{"compound": "amorphous InGaZnO4 with a low mass density of 5.53 g cm⁻³", "system": "Ga atom (bonded to 4 O at 1.80 to 1.91 Å) (the lower in coupling of 2 such), defect-free, quenched sample 5", "method": "r2SCAN with semicore states", "remark": "such values missed their lab check; a learned potential made the glass", "⁷¹Ga quadrupolar coupling constant C_Q [MHz]": 19.9}